- In (101)/hexagonal BN (0001) interface: r²SCAN+rVV10 with HSE06 band edges (remark: this method failed a lab check: a barrier's change between two metals on one substrate) Schottky barrier to the conduction band 2.46 eV, Schottky barrier to the valence band 3.05 eV
- Ti3TaO (Pm-3m): r²SCAN net magnetic moment μ 0.00 μB/atom
- BaSnO₃ (100) deposited on cubic CdS (100), fit 2: r²SCAN+rVV10 work of interfacial separation 1.33 J/m^2, shortest interfacial contact distance 2.32 Å, interface dipole Δ -0.282 eV
- PdCoO₂ (0001) deposited on WSe₂ (0001): r²SCAN+rVV10 (remark: this method failed a lab check: work of separation) work of interfacial separation 1.96 J/m^2
- NaBr (100)/GaSb (110) heterostructure: r²SCAN+rVV10 with HSE06 band edges valence band lineup (NaBr measured from GaSb) -3.19 eV, conduction band lineup (NaBr measured from GaSb) 1.53 eV
- Y₂O₃ (110) deposited on CuAlS₂ (110): r²SCAN+rVV10 work of interfacial separation 1.79 J/m^2, shortest interfacial contact distance 1.76 Å, interface dipole Δ -3.32 eV
- bilayer MgCl₂: r²SCAN+rVV10 (remark: this method failed a lab check: normal stiffness) normal traction–separation stiffness 41.9 GPa/nm
- BaZrO₃ (100) deposited on As₂Se₃ (010): r²SCAN+rVV10 work of interfacial separation 0.516 J/m^2, shortest interfacial contact distance 2.82 Å, interface dipole Δ 0.0958 eV
- Ni (001)/ZrO₂ (−111) (baddeleyite structure) stack: r²SCAN+rVV10 interfacial distance 1.48 Å
- SrMoO₄ (001) deposited on WO₃ (001): r²SCAN+rVV10 work of interfacial separation 0.651 J/m^2, shortest interfacial contact distance 2.23 Å, interface dipole Δ -0.528 eV
- vertical PtSTe/MoSSe heterostructure of monolayers: HSE06 with r²SCAN's spin-orbit shift calculated band gap of MoSSe 1.94 eV, calculated band gap of PtSTe 1.23 eV
- ScS (100) deposited on Ti₂AlN (0001), fit 2: r²SCAN+rVV10 work of interfacial separation 2.60 J/m^2, shortest interfacial contact distance 2.50 Å, contact potential difference -2.14 eV